When a bismuth substitutional on magnesium in wurtzite magnesium selenide (P63mc) (site fraction 1/24) is calculated with DFT-r2SCAN, the substitution energy is 4.0 eV. We ran DFT-r2SCAN on Cl substituting for C in V2GaC (P63/mmc) (1 in 8) and found that its substitution energy is 3.5 eV. We ran DFT-r2SCAN on a lanthanum substitutional on scandium in lutetium scandium oxide (LuScO3) (P63/mmc) (site fraction 1/6) (remark: doubtful: two programs disagree under PBEsol) and found that its substitution energy is 1.6 eV. We ran DFT-r2SCAN on a platinum substitutional on iridium in La2Ir3Ga (R-3m) (site fraction 1/12) and found that its substitution energy is -0.7 eV.